1. amorphous Y2Si2O7, one H2O molecule: transition-state theory on PBE0-D3(BJ) on r²SCAN+rVV10 geometries (remark: not checked against measurements; a learned potential made the glass; may hold only below about 10^-6 Pa; for the intact gas, which may also react with the glass; uncertain by an order of magnitude or more; a real film may be far more permeable; in some cells the gas reacts beyond the saddle, or a lower path may be missing, or what the saddle joins is unconfirmed, or the barrier is only a lower bound for its path, or one of the path's saddles is unconfirmed, so the barrier may be too low, or the top is approximate, as no saddle converged) base-10 logarithm of the dilute-gas permeability P in mol/(m s Pa) at 25 °C, median across 5 cells -36.9
2. glassy CaMgSi2O6, one He atom: transition-state theory on rev-vdW-DF2 on r²SCAN+rVV10 geometries (remark: not checked against measurements; a learned potential made the glass; uncertain by an order of magnitude or more; a real film may be far more permeable; in some cells what the saddle joins is unconfirmed, or the barrier is only a lower bound for its path) base-10 logarithm of the dilute-gas permeability P in mol/(m s Pa) at 25 °C, median across 5 cells -28.9, base-10 logarithm of the dilute-gas permeability P in mol/(m s Pa) at 200 °C, median across 5 cells -23.2, base-10 logarithm of the dilute-gas permeability P in mol/(m s Pa) at 400 °C, median across 5 cells -20.3, base-10 logarithm of the dilute-gas permeability P in mol/(m s Pa) at 900 °C, median across 5 cells -17.3